With DD-PBE0 on HSE06 geometries, we obtain for the Ta$_\text{Hf}$-H$_\text{i}$ associate in hafnium oxide (HfO$_2$) (Pca2$_1$, #29) (charge -1, spin 1/2, about C1 symmetry, nucleus: Ta with 1 H at 1.82 Å and 7 O at 2.02 to 2.73 Å, part of the defect and with the most spin) (remark: the electron may be partly the host's own) a net spin on the atom (in its Voronoi cell) of 0.663 electrons.
Calculations on the N$_\text{C}$-S$_\text{C}$ associate in 4H-silicon carbide (P6$_3$mc, #186) (4H polytype, charge 0, spin 1/2, on the hexagonal site of C and the quasi-cubic site of C, about Cs symmetry, nucleus: Si with 4 C at 1.88 to 1.90 Å, 2.75 Å from the atom with the most spin, mean of 2 alike) with r2SCAN on HSE06 geometries (remark: probably depends on the cell's size) yield a net spin on the atom (in its Voronoi cell) of 0.060 electrons.